Simulation summary

r2SCAN predicts that δ-WN in P-6m2 (under biaxial strain of +2.4% in the (0001) plane) has an average DOS within approximately ±0.2 eV of the Fermi level of 0.495 states/eV per atom, a Fermi-surface average of vF of 7.114 10⁵ m/s, a strain energy of 22.31 meV atom⁻¹ and an average in-plane normal stress (+ tensile, − compressive) of 14.88 GPa.
SevenNet-0+D3(BJ) (machine-learned potential) gives anatase HfO2 in I41/amd an energy relative to the fluorite phase of -18.77 meV atom⁻¹.
PBE gives antiperovskite ZnCNi3 (+3% biaxial strain parallel to (001), zero out-of-plane strain) a mean NN distance of 2.071 Å, a d_min(Zn–first shell) of 2.705 Å and a first-shell Zn bond distance (max.) of 2.745 Å.
PBE predicts that orthorhombic Au8SbAs3 in Amm2 has a heat of formation of 0.13 eV per atom.
MACE-MPA-0+D3(BJ) (machine-learned potential) predicts that tetragonal SnHfGe2O8 in I-4 has a lowest q = 0 optical phonon frequency ν_opt (minus sign if imaginary) of 124.2 cm-1.
MACE-MPA-0 (machine-learned potential) gives tetragonal NbZrSr2O6 in I4/m an average volume per atom of 14.0 Å³/atom.
PET-OMAD-S (machine-learned potential) gives anatase-type SnO2 in I41/amd (-4.5% biaxial strain in the (100) plane) a strain energy of 59.76 meV atom⁻¹ and an average in-plane normal stress (+ tensile, − compressive) of -16.84 GPa.
PW91 gives trigonal AlGaAsSb in P3m1 an average volume per atom of 27.0 Å³/atom.
PBEsol gives trigonal Al2BiLaO6 in P-3m1 an electron band mass of 0.45 m0.
PBE gives trigonal Zn5CdS6 in P3m1 an average volume per atom of 21.2 Å³/atom.
PBEsol gives orthorhombic WNb2VC4 in Pmm2 a heat of formation of -0.17 eV per atom.
PET-OMat-S (machine-learned potential) gives trigonal In2AsSb in P3m1 a C44 of 16.83 GPa.